Relaxed structures from a DFT study of O on As's site at the As core of the 30° Shockley partial in AlAs (F-43m)

They can include metastable forms and reference structures, such as a clean host or a free molecule. Learned potentials proposed many of the starting structures, and made any amorphous part.

The defect in the dipole's cell (Al288As287O, charge -1), relaxed in r2SCAN:
576
Lattice="21.4726 -19.6914 0.9582 20.3661 19.6914 -0.876 0 0 16.0645" pbc="T T T"
As 12.518 9.413 -0.378
Al 14.852 10.227 -0.255
Al 28.772 10.274 -0.318
As 17.204 6.129 -0.208
As 24.186 6.138 -0.178
Al 19.531 6.946 -0.176
Al 26.498 6.963 -0.234
As 19.514 9.406 -0.187
As 26.471 9.422 -0.236
Al 21.837 10.228 -0.183
As 14.881 12.692 -0.229
Al 17.215 13.51 -0.153
Al 24.164 13.513 -0.176
Al 24.251 3.679 -0.123
As 21.847 12.685 -0.145
As 17.283 15.971 -0.062
As 24.194 15.964 -0.097
As 12.781 -0.454 0.045
Al 19.62 16.806 -0.04
Al 26.905 -2.863 0.22
Al 12.967 -2.894 0.262
As 29.344 -6.96 0.382
Al 10.707 -6.153 0.42
As 10.685 -3.709 0.387
As 31.693 -3.598 0.369
Al 31.672 -6.085 0.473
As 8.405 -6.973 0.595
Al 6.122 -2.854 0.738
Al 34.05 -2.818 0.827
As 6.252 -0.409 0.847
Al 3.991 0.422 0.919
As 41.293 -0.422 1.065
Al 38.992 0.41 1.131
As 34.215 -0.372 1.228
As 4.276 2.868 1.21
Al 6.67 3.583 1.279
As 6.682 6.076 1.369
Al 34.545 3.758 1.474
As 34.583 6.21 1.507
As 32.237 3.026 1.632
Al 9.008 6.916 1.554
Al 11.349 10.259 1.608
As 9.401 -0.493 1.748
As 11.438 2.818 1.688
As 13.707 6.136 1.711
Al 29.953 7.026 1.653
As 29.935 9.474 1.67
Al 13.746 3.673 1.794
Al 27.72 3.689 1.824
As 20.7 6.129 1.839
As 27.662 6.153 1.766
Al 23.019 6.948 1.83
Al 16.034 6.952 1.79
As 16.024 9.414 1.766
As 22.993 9.406 1.822
Al 18.352 10.23 1.819
Al 25.308 10.228 1.783
As 25.303 12.682 1.818
As 30.079 -0.427 1.917
As 18.438 2.858 1.883
As 25.416 2.861 1.889
Al 20.76 3.671 1.897
As 18.371 12.691 1.856
Al 20.696 13.513 1.873
Al 23.076 16.811 1.935
As 16.222 -0.412 2.041
As 23.244 -0.423 2.029
Al 11.616 0.37 2.043
Al 18.544 0.402 2.021
Al 25.552 0.403 1.998
As 20.752 15.973 1.961
As 18.769 -16.816 2.208
Al 21.089 -15.992 2.17
As 21.15 -13.529 2.247
Al 21.136 -6.15 2.244
As 21.073 -3.692 2.169
Al 16.406 -2.865 2.186
Al 23.391 -2.878 2.176
Al 16.528 -12.685 2.304
Al 23.478 -12.717 2.256
As 23.496 -10.254 2.282
As 16.529 -10.229 2.324
Al 18.844 -9.42 2.281
Al 25.827 -9.447 2.326
As 18.819 -6.962 2.258
As 25.815 -6.981 2.294
Al 14.165 -6.144 2.331
As 14.111 -3.691 2.281
As 28.098 -3.692 2.268
Al 30.421 -2.83 2.305
Al 32.214 0.672 2.302
Al 11.878 -9.393 2.44
As 11.848 -6.931 2.445
Al 28.142 -6.152 2.365
Al 9.512 -2.841 2.377
As 30.5 -10.291 2.469
As 32.842 -6.949 2.512
Al 7.242 -6.178 2.621
Al 35.187 -6.159 2.727
As 7.253 -3.741 2.689
As 35.244 -3.696 2.816
Al 37.601 -2.884 2.911
Al 7.468 0.393 2.883
As 2.885 -0.417 2.956
Al 0.586 0.414 3.025
As 37.825 -0.428 3.117
Al 35.523 0.379 3.216
As 7.807 2.819 3.34
As 35.667 2.864 3.442
Al 33.426 7.02 3.53
Al 10.175 3.584 3.62
As 10.182 6.073 3.599
As 12.515 9.417 3.642
Al 31.142 3.832 3.672
As 31.099 6.267 3.657
Al 12.508 6.938 3.695
Al 28.777 10.257 3.698
As 14.94 2.856 3.833
As 28.885 2.864 3.821
As 17.21 6.132 3.812
As 24.187 6.135 3.836
Al 19.535 6.947 3.843
Al 26.499 6.962 3.78
As 19.515 9.407 3.829
As 26.47 9.418 3.779
Al 14.849 10.235 3.763
Al 21.836 10.227 3.835
As 14.873 12.702 3.791
Al 24.163 13.511 3.842
As 21.938 2.855 3.913
Al 17.266 3.673 3.88
Al 24.247 3.676 3.89
As 21.846 12.687 3.872
Al 17.208 13.513 3.867
As 24.207 15.971 3.924
As 19.759 -0.419 4.024
As 26.683 -0.422 4.041
Al 22.066 0.398 4.019
Al 28.988 0.385 3.96
As 17.265 15.974 3.963
Al 19.599 16.807 3.981
As 12.721 -0.422 4.147
Al 15.048 0.403 4.051
As 22.24 -16.814 4.171
Al 17.607 -15.993 4.229
Al 24.577 -15.994 4.176
As 17.592 -3.691 4.189
As 24.573 -3.701 4.207
Al 19.898 -2.873 4.165
Al 26.895 -2.87 4.242
As 17.671 -13.527 4.297
As 24.639 -13.531 4.266
Al 19.988 -12.708 4.262
Al 26.983 -12.742 4.321
As 27.006 -10.267 4.343
As 20.002 -10.245 4.287
Al 15.369 -9.419 4.341
Al 22.325 -9.432 4.285
As 15.343 -6.967 4.321
As 22.306 -6.971 4.261
Al 24.633 -6.161 4.287
Al 17.652 -6.147 4.263
Al 12.93 -2.87 4.281
As 13.055 -10.223 4.416
As 29.348 -6.952 4.397
As 31.709 -3.587 4.381
Al 29.336 -9.432 4.451
Al 10.678 -6.11 4.466
Al 31.678 -6.079 4.487
As 10.615 -3.629 4.453
As 8.394 -6.986 4.609
Al 6.16 -2.898 4.736
Al 34.09 -2.846 4.83
As 6.365 -0.438 4.913
Al 32.284 0.672 4.892
Al 4.062 0.415 4.976
As 41.234 -0.42 5.093
Al 38.935 0.413 5.165
As 4.259 2.874 5.232
As 34.427 -0.436 5.262
Al 6.606 3.688 5.307
As 6.663 6.149 5.399
Al 34.568 3.767 5.474
As 34.588 6.219 5.522
Al 9.007 6.935 5.569
Al 11.349 10.269 5.625
As 11.393 2.791 5.713
As 32.279 3.007 5.652
As 13.693 6.12 5.729
Al 29.946 7.023 5.684
As 29.934 9.464 5.693
Al 13.732 3.652 5.809
Al 27.709 3.688 5.814
As 27.655 6.149 5.781
Al 16.027 6.944 5.804
Al 23.024 6.946 5.845
As 16.019 9.408 5.78
As 22.991 9.402 5.839
Al 18.349 10.225 5.835
Al 25.306 10.217 5.799
As 25.294 12.67 5.838
As 18.458 2.86 5.902
As 25.405 2.858 5.903
Al 20.774 3.674 5.915
As 20.707 6.131 5.856
As 18.368 12.686 5.871
Al 20.692 13.509 5.888
Al 23.063 16.809 5.948
As 16.312 -0.42 6.027
As 30.274 -0.36 5.958
Al 18.607 0.405 6.022
Al 25.515 0.399 6.027
As 20.745 15.969 5.972
As 23.214 -0.428 6.054
As 18.753 -16.814 6.224
Al 21.075 -15.988 6.186
As 21.069 -3.694 6.189
Al 16.427 -2.875 6.189
Al 23.386 -2.882 6.195
Al 11.641 0.382 6.236
As 21.146 -13.526 6.263
Al 16.534 -12.683 6.32
Al 23.473 -12.707 6.274
As 16.529 -10.228 6.344
As 23.497 -10.245 6.297
Al 18.845 -9.42 6.299
Al 25.83 -9.439 6.342
As 18.816 -6.962 6.277
As 25.824 -6.971 6.309
Al 14.178 -6.166 6.333
Al 21.134 -6.152 6.262
As 14.133 -3.713 6.256
As 28.122 -3.669 6.281
Al 30.451 -2.793 6.317
Al 11.889 -9.44 6.436
As 11.874 -6.996 6.418
Al 28.153 -6.136 6.381
As 30.5 -10.277 6.485
As 32.841 -6.942 6.531
Al 7.236 -6.212 6.642
Al 9.533 -3.004 6.6
As 7.23 -3.771 6.729
Al 35.185 -6.154 6.755
As 35.234 -3.691 6.859
Al 37.588 -2.873 6.942
As 2.856 -0.417 6.954
Al 0.568 0.418 7.021
Al 7.348 0.439 7.011
As 9.528 -0.602 7.237
As 37.785 -0.414 7.18
Al 35.479 0.44 7.305
As 7.776 2.859 7.33
As 35.667 2.903 7.47
Al 10.164 3.602 7.648
As 10.174 6.085 7.614
Al 33.422 7.017 7.552
Al 31.119 3.767 7.666
As 31.108 6.219 7.668
Al 12.506 6.942 7.711
As 12.515 9.419 7.657
Al 28.768 10.241 7.717
As 14.961 2.858 7.841
As 28.851 2.887 7.829
As 17.215 6.141 7.826
Al 26.495 6.949 7.8
As 19.514 9.409 7.846
As 26.464 9.404 7.798
Al 14.852 10.231 7.78
As 14.881 12.696 7.806
Al 29.021 0.435 7.911
As 21.939 2.853 7.937
Al 17.278 3.685 7.89
Al 24.251 3.674 7.911
As 24.183 6.131 7.856
Al 19.539 6.951 7.858
Al 21.835 10.225 7.852
As 21.838 12.683 7.89
Al 17.216 13.512 7.883
Al 24.153 13.502 7.859
As 24.175 15.958 7.94
As 26.717 -0.413 8.027
Al 15.226 0.412 8.048
As 17.283 15.973 7.975
Al 19.619 16.808 8.003
As 12.985 -0.464 8.12
As 19.744 -0.417 8.068
Al 22.055 0.396 8.053
As 22.227 -16.811 8.186
Al 24.559 -15.986 8.198
As 17.586 -3.69 8.211
As 24.58 -3.699 8.221
Al 19.895 -2.873 8.185
Al 17.616 -15.986 8.256
As 17.674 -13.522 8.317
As 24.632 -13.525 8.284
Al 19.993 -12.707 8.283
As 20.007 -10.244 8.304
Al 22.33 -9.432 8.306
As 15.335 -6.967 8.344
As 22.311 -6.97 8.278
Al 24.638 -6.161 8.305
Al 17.647 -6.148 8.284
Al 13.012 -2.925 8.284
Al 26.904 -2.864 8.252
Al 26.968 -12.719 8.36
As 27 -10.251 8.37
Al 15.362 -9.422 8.36
As 29.344 -6.953 8.416
As 31.694 -3.595 8.402
As 13.042 -10.217 8.451
Al 29.335 -9.432 8.472
Al 10.743 -6.301 8.479
Al 31.673 -6.082 8.507
As 10.776 -3.893 8.467
As 8.402 -7.012 8.624
Al 6.109 -2.902 8.755
Al 34.051 -2.816 8.86
As 6.158 -0.436 8.944
Al 3.922 0.434 9.02
As 41.298 -0.421 9.128
Al 38.995 0.41 9.177
As 4.239 2.882 9.248
As 34.217 -0.37 9.258
Al 6.599 3.674 9.332
As 6.658 6.137 9.423
Al 34.546 3.758 9.508
As 34.582 6.21 9.543
Al 9.004 6.923 9.596
Al 11.348 10.261 9.645
As 11.434 2.812 9.704
As 32.237 3.026 9.666
As 13.704 6.135 9.74
Al 29.952 7.02 9.69
As 29.935 9.467 9.712
As 9.593 -0.615 9.767
Al 13.751 3.673 9.812
As 27.661 6.149 9.803
Al 16.034 6.952 9.821
As 16.024 9.414 9.8
Al 25.309 10.225 9.814
As 25.305 12.678 9.848
As 30.078 -0.426 9.949
As 18.447 2.859 9.922
As 25.416 2.859 9.924
Al 20.766 3.674 9.933
Al 27.72 3.687 9.859
As 20.703 6.132 9.875
Al 23.022 6.949 9.864
As 22.994 9.406 9.856
Al 18.353 10.23 9.854
As 18.374 12.692 9.892
Al 20.7 13.514 9.912
Al 25.552 0.401 10.033
As 20.759 15.975 10
Al 23.085 16.813 9.984
As 16.282 -0.417 10.121
As 23.244 -0.424 10.066
Al 11.782 0.388 10.052
Al 18.587 0.405 10.078
As 18.767 -16.815 10.246
Al 21.086 -15.991 10.216
As 21.074 -3.693 10.204
Al 16.437 -2.872 10.222
Al 23.392 -2.88 10.21
As 21.15 -13.529 10.286
Al 16.528 -12.686 10.338
Al 23.477 -12.717 10.303
As 23.495 -10.254 10.321
Al 18.845 -9.421 10.314
As 18.82 -6.963 10.292
As 25.814 -6.983 10.334
Al 21.137 -6.151 10.278
As 14.147 -3.714 10.304
As 28.096 -3.691 10.301
Al 30.42 -2.83 10.338
Al 32.213 0.672 10.332
As 16.529 -10.23 10.359
Al 25.827 -9.448 10.375
Al 14.179 -6.167 10.366
Al 28.141 -6.151 10.4
Al 9.571 -3.009 10.394
As 30.499 -10.285 10.505
Al 11.889 -9.43 10.494
As 11.872 -6.98 10.523
As 32.842 -6.948 10.547
Al 7.246 -6.194 10.644
As 7.264 -3.753 10.707
Al 35.186 -6.159 10.763
As 35.243 -3.696 10.85
Al 37.599 -2.884 10.948
Al 7.514 0.363 10.853
As 2.909 -0.421 11.068
Al 0.603 0.411 11.097
As 37.82 -0.428 11.155
Al 35.519 0.379 11.251
As 7.822 2.793 11.307
As 35.666 2.863 11.477
As 10.182 6.052 11.629
Al 33.429 7.014 11.573
Al 10.177 3.558 11.66
Al 31.142 3.832 11.707
As 31.1 6.266 11.695
Al 12.504 6.923 11.73
As 12.513 9.405 11.675
Al 28.779 10.272 11.736
As 17.205 6.127 11.843
Al 26.502 6.97 11.815
As 26.475 9.429 11.814
Al 14.846 10.228 11.798
As 14.871 12.696 11.825
As 14.924 2.845 11.86
As 21.941 2.857 11.95
As 28.886 2.864 11.856
Al 17.256 3.668 11.912
Al 24.25 3.68 11.925
As 24.191 6.14 11.87
Al 19.532 6.947 11.877
As 19.519 9.408 11.863
Al 21.842 10.233 11.869
As 21.863 12.694 11.906
Al 17.206 13.51 11.902
Al 24.184 13.526 11.877
Al 28.988 0.385 11.994
As 17.266 15.971 11.997
As 24.254 15.985 11.953
Al 19.601 16.803 12.018
As 19.772 -0.419 12.083
As 26.683 -0.422 12.075
Al 15.04 0.398 12.098
Al 22.076 0.401 12.063
As 22.245 -16.815 12.216
Al 24.585 -16.004 12.241
As 17.599 -3.693 12.234
As 24.572 -3.701 12.242
Al 19.904 -2.874 12.204
As 12.703 -0.442 12.194
Al 17.606 -15.993 12.266
As 17.669 -13.526 12.333
As 24.641 -13.54 12.315
Al 19.987 -12.708 12.299
As 20.002 -10.245 12.322
Al 22.325 -9.432 12.323
As 22.306 -6.971 12.296
Al 24.632 -6.161 12.324
Al 17.657 -6.149 12.302
Al 12.961 -2.883 12.283
Al 26.894 -2.87 12.277
Al 26.986 -12.757 12.405
As 27.007 -10.278 12.397
Al 15.372 -9.42 12.38
As 15.349 -6.967 12.366
As 29.346 -6.955 12.432
As 31.706 -3.589 12.414
As 13.061 -10.232 12.475
Al 29.334 -9.435 12.491
Al 10.683 -6.106 12.519
Al 31.676 -6.081 12.521
As 10.645 -3.614 12.505
As 8.397 -6.964 12.647
Al 6.212 -2.848 12.765
Al 34.086 -2.848 12.863
Al 32.281 0.671 12.923
As 6.628 -0.432 13.029
Al 4.245 0.376 13.046
As 41.224 -0.425 13.137
Al 38.929 0.414 13.202
As 34.421 -0.439 13.294
As 4.314 2.843 13.27
Al 6.695 3.55 13.381
Al 34.568 3.763 13.509
As 6.696 6.05 13.453
As 34.59 6.214 13.561
Al 9.013 6.914 13.605
As 11.317 2.646 13.747
As 32.279 3.004 13.685
Al 29.947 7.033 13.718
As 29.934 9.478 13.729
Al 11.347 10.26 13.657
Al 13.67 3.57 13.838
Al 27.711 3.693 13.848
As 13.666 6.061 13.758
As 27.657 6.156 13.815
Al 16.003 6.913 13.835
As 16.01 9.384 13.812
Al 25.328 10.259 13.832
As 18.45 2.861 13.934
As 25.408 2.862 13.936
Al 20.77 3.678 13.947
As 20.711 6.138 13.889
Al 23.03 6.961 13.878
As 23.011 9.424 13.871
Al 18.342 10.214 13.867
As 18.37 12.677 13.902
As 25.346 12.725 13.87
Al 20.696 13.507 13.919
As 30.273 -0.361 13.991
As 20.76 15.966 14
Al 23.086 16.805 13.973
As 16.277 -0.42 14.08
As 23.221 -0.425 14.093
Al 18.583 0.406 14.065
Al 25.52 0.403 14.063
Al 21.079 -15.991 14.227
As 21.07 -3.693 14.228
Al 16.416 -2.875 14.226
Al 23.387 -2.88 14.23
Al 11.304 0.147 14.194
As 18.754 -16.814 14.26
As 21.145 -13.528 14.299
Al 23.473 -12.711 14.315
As 23.497 -10.248 14.333
Al 18.845 -9.419 14.334
As 18.818 -6.961 14.315
As 25.823 -6.974 14.346
Al 21.135 -6.151 14.298
As 14.118 -3.696 14.302
As 28.122 -3.671 14.314
Al 30.45 -2.794 14.35
Al 16.533 -12.682 14.355
As 16.531 -10.227 14.381
Al 25.83 -9.441 14.385
Al 14.177 -6.148 14.37
Al 28.152 -6.138 14.414
As 30.5 -10.293 14.517
Al 11.885 -9.416 14.481
As 11.869 -6.964 14.476
Al 9.598 -2.609 14.535
O 9.681 -0.737 14.491
As 32.838 -6.949 14.562
Al 7.292 -6.103 14.682
Al 35.181 -6.158 14.787
As 7.337 -3.627 14.768
As 35.23 -3.695 14.89
Al 37.585 -2.877 14.973
As 2.89 -0.424 14.951
Al 0.597 0.417 15.036
As 37.773 -0.417 15.209
Al 8.117 0.09 15.267
Al 35.471 0.438 15.337
As 7.926 2.647 15.39
As 35.666 2.899 15.504
As 10.193 6.08 15.642
Al 33.422 7.023 15.584
Al 10.194 3.601 15.692
Al 31.12 3.768 15.697
As 31.109 6.221 15.698
Al 12.514 6.935 15.74
Al 29.024 0.437 15.944
As 14.928 2.847 15.873
As 28.852 2.889 15.861
Al 17.254 3.671 15.919
Al 15.073 0.397 16.048
As 21.938 2.856 15.967
As 19.736 -0.416 16.098
As 26.722 -0.412 16.061
Al 22.049 0.399 16.085
As 22.251 -16.814 16.215
Al 24.595 -16.006 16.227
As 17.576 -3.686 16.249
Al 19.887 -2.872 16.219
Al 17.613 -15.987 16.288
As 24.644 -13.54 16.312
Al 19.99 -12.706 16.315
As 20.006 -10.244 16.337
Al 22.328 -9.43 16.337
As 22.311 -6.969 16.311
Al 24.637 -6.157 16.336
Al 17.644 -6.143 16.318
As 24.582 -3.696 16.254
As 17.673 -13.522 16.35
Al 26.99 -12.757 16.386
As 27.006 -10.279 16.398
Al 15.36 -9.412 16.394
As 15.331 -6.956 16.381
As 13.043 -10.21 16.484
Al 29.334 -9.44 16.501
